Within DFT-r2SCAN, Au5Sn4Sb [R-3m] is found to have a per-atom electron population of the occupied Sb(5s) states of 1.8, a DOS-weighted average of E − E_F over occupied Sb 5s states of -9.26 eV, a per-atom electron population of the occupied Sb(5p) states of 3.4 and a DOS-weighted average of E − E_F over occupied Sb 5p states of -3.42 eV.
Within r²SCAN+rVV10, La6GeAs2Se3 [C2/m, no. 12] is found to have a per-atom electron population of the occupied La(5d) states of 2.0, a per-atom electron population of the occupied La(4f) states of 0.2, a DOS-weighted average of E − E_F over occupied La 4f states of -2.19 eV, a per-atom electron population of the occupied Ge(4s) states of 1.3, a DOS-weighted average of E − E_F over occupied Ge 4s states of -7.61 eV and a per-atom electron population of the occupied Ge(4p) states of 3.0.
AlIrY4 [F-43m, no. 216] was studied in DFT-r2SCAN, where its per-atom electron population of the occupied Y(4d) states equals 2.0, its DOS-weighted average of E − E_F over occupied Y 4d states equals -1.69 eV, its per-atom electron population of the occupied Ir(5d) states equals 8.1, its DOS-weighted average of E − E_F over occupied Ir 5d states equals -2.79 eV, its per-atom electron population of the occupied Al(3p) states equals 2.4 and its DOS-weighted average of E − E_F over occupied Al 3p states equals -2.09 eV.
InAu3Pd6 [P2_1/m, no. 11] was studied in DFT-r2SCAN, where its per-atom electron population of the occupied In(5p) states equals 1.9 and its DOS-weighted average of E − E_F over occupied In 5p states equals -3.72 eV.
Within r²SCAN+rVV10, C8H6CuN8 [C2/c, no. 15] is found to have a per-atom electron population of the occupied Cu(3d) states of 9.2, a band center ε_3d − E_VBM of occupied Cu states of -2.12 eV, a per-atom electron population of the occupied C(2p) states of 2.5, a band center ε_2p − E_VBM of occupied C states of -5.55 eV, a per-atom electron population of the occupied N(2p) states of 3.8 and a band center ε_2p − E_VBM of occupied N states of -4.39 eV.
Within DFT-r2SCAN, Ga4AuPdSr2 [Amm2, no. 38] is found to have a per-atom electron population of the occupied Pd(4d) states of 9.3, a DOS-weighted average of E − E_F over occupied Pd 4d states of -3.51 eV, a per-atom electron population of the occupied Au(5d) states of 9.5, a DOS-weighted average of E − E_F over occupied Au 5d states of -5.37 eV, a per-atom electron population of the occupied Ga(4s) states of 1.3 and a DOS-weighted average of E − E_F over occupied Ga 4s states of -6.05 eV.
Au5Ca4Sr [P4/mmm, no. 123] was studied in DFT-r2SCAN, where its per-atom electron population of the occupied Au(5d) states equals 9.9 and its DOS-weighted average of E − E_F over occupied Au 5d states equals -4.72 eV.
Within DFT-r2SCAN, Hf3ZrCN3 [Pm-3m] is found to have a per-atom electron population of the occupied N(2p) states of 4.1 and a DOS-weighted average of E − E_F over occupied N 2p states of -5.54 eV.
Within DFT-r2SCAN, Fe6Ge2B [P-62m, no. 189] is found to have a per-atom electron population of the occupied B(2p) states of 2.8 and a DOS-weighted average of E − E_F over occupied B 2p states of -4.69 eV.
Within DFT-r2SCAN, LaAg10Al2 [Fmmm] is found to have a per-atom electron population of the occupied La(5d) states of 2.2, a DOS-weighted average of E − E_F over occupied La 5d states of -2.44 eV, a per-atom electron population of the occupied La(4f) states of 0.2, a DOS-weighted average of E − E_F over occupied La 4f states of -2.20 eV, a per-atom electron population of the occupied Ag(4d) states of 9.8 and a DOS-weighted average of E − E_F over occupied Ag 4d states of -5.09 eV.
SbKr3F11 [P-1] was studied in r²SCAN+rVV10, where its per-atom electron population of the occupied F(2p) states equals 5.5 and its band center ε_2p − E_VBM of occupied F states equals -1.96 eV.
Within DFT-r2SCAN, Ni6Zr3P5 [Pmmn, no. 59] is found to have a per-atom electron population of the occupied Zr(4d) states of 3.2, a DOS-weighted average of E − E_F over occupied Zr 4d states of -3.17 eV, a per-atom electron population of the occupied Ni(3d) states of 8.9, a DOS-weighted average of E − E_F over occupied Ni 3d states of -2.61 eV, a per-atom electron population of the occupied P(3p) states of 3.8 and a DOS-weighted average of E − E_F over occupied P 3p states of -5.14 eV.
Within r²SCAN+rVV10, LaTlCl4 [Pnma, no. 62] is found to have a per-atom electron population of the occupied Cl(3p) states of 5.4 and a band center ε_3p − E_VBM of occupied Cl states of -2.31 eV.
Ni3ZrS3 [R-3] was studied in DFT-r2SCAN, where its per-atom electron population of the occupied Ni(3d) states equals 8.8, its DOS-weighted average of E − E_F over occupied Ni 3d states equals -2.14 eV, its per-atom electron population of the occupied Zr(4d) states equals 3.1, its DOS-weighted average of E − E_F over occupied Zr 4d states equals -3.79 eV, its per-atom electron population of the occupied S(3p) states equals 4.6 and its DOS-weighted average of E − E_F over occupied S 3p states equals -5.72 eV.
TlAsI4 [C2/c, no. 15] was studied in r²SCAN+rVV10, where its per-atom electron population of the occupied Tl(6s) states equals 2.0, its band center ε_6s − E_VBM of occupied Tl states equals -4.15 eV, its per-atom electron population of the occupied Tl(6p) states equals 0.9, its per-atom electron population of the occupied As(4s) states equals 2.0, its band center ε_4s − E_VBM of occupied As states equals -10.13 eV and its per-atom electron population of the occupied As(4p) states equals 2.7.
Within DFT-r2SCAN, LaYRu2Si2 [P4mm] is found to have a per-atom electron population of the occupied Ru(4d) states of 7.5, a DOS-weighted average of E − E_F over occupied Ru 4d states of -2.57 eV, a per-atom electron population of the occupied Si(3p) states of 2.8 and a DOS-weighted average of E − E_F over occupied Si 3p states of -3.18 eV.
Sn2Co2YLaC [Cm, no. 8] was studied in DFT-r2SCAN, where its per-atom electron population of the occupied La(5d) states equals 2.2, its DOS-weighted average of E − E_F over occupied La 5d states equals -2.54 eV, its per-atom electron population of the occupied La(4f) states equals 0.2, its DOS-weighted average of E − E_F over occupied La 4f states equals -1.81 eV, its per-atom electron population of the occupied Y(4d) states equals 2.0 and its DOS-weighted average of E − E_F over occupied Y 4d states equals -2.47 eV.
Within DFT-r2SCAN, Pt5InAs [P4/mmm] is found to have a per-atom electron population of the occupied As(4s) states of 1.6, a DOS-weighted average of E − E_F over occupied As 4s states of -13.17 eV, a per-atom electron population of the occupied As(4p) states of 3.5 and a DOS-weighted average of E − E_F over occupied As 4p states of -5.94 eV.
Within DFT-r2SCAN, Zr2MnNi9 [P4/mmm] is found to have a per-atom electron population of the occupied Zr(4d) states of 3.3, a DOS-weighted average of E − E_F over occupied Zr 4d states of -3.18 eV, a per-atom electron population of the occupied Mn(3d) states of 5.6, a DOS-weighted average of E − E_F over occupied Mn 3d states of -2.68 eV, a per-atom electron population of the occupied Ni(3d) states of 8.8 and a DOS-weighted average of E − E_F over occupied Ni 3d states of -2.06 eV.
Mg2TiZn3 [P4/mmm] was studied in DFT-r2SCAN, where its per-atom electron population of the occupied Ti(3d) states equals 3.3, its DOS-weighted average of E − E_F over occupied Ti 3d states equals -1.37 eV, its per-atom electron population of the occupied Zn(3d) states equals 10 and its DOS-weighted average of E − E_F over occupied Zn 3d states equals -7.60 eV.
Within r²SCAN+rVV10, RhCaSr3 [C222_1, no. 20] is found to have a per-atom electron population of the occupied Rh(4d) states of 9.2 and a DOS-weighted average of E − E_F over occupied Rh 4d states of -1.75 eV.
Within r²SCAN+U, AlNi2YSr2O7 [Ima2, no. 46] is found to have a per-atom electron population of the occupied Y(4d) states of 1.2, a band center ε_4d − E_VBM of occupied Y states of -3.45 eV, a per-atom electron population of the occupied Ni(3d) states of 8.2, a band center ε_3d − E_VBM of occupied Ni states of -3.40 eV, a per-atom electron population of the occupied Al(3p) states of 0.7 and a band center ε_3p − E_VBM of occupied Al states of -4.56 eV.
GaMgF5 [Immm, no. 71] was studied in DFT-r2SCAN, where its per-atom electron population of the occupied Ga(4s) states equals 0.4, its band center ε_4s − E_VBM of occupied Ga states equals -5.60 eV, its per-atom electron population of the occupied Ga(4p) states equals 0.5, its band center ε_4p − E_VBM of occupied Ga states equals -3.26 eV, its per-atom electron population of the occupied F(2p) states equals 5.7 and its band center ε_2p − E_VBM of occupied F states equals -1.67 eV.
Within DFT-r2SCAN, GaIn7O12 [C2/c, no. 15] is found to have a per-atom electron population of the occupied Ga(4p) states of 0.8, a band center ε_4p − E_VBM of occupied Ga states of -2.99 eV, a per-atom electron population of the occupied O(2p) states of 4.9 and a band center ε_2p − E_VBM of occupied O states of -2.00 eV.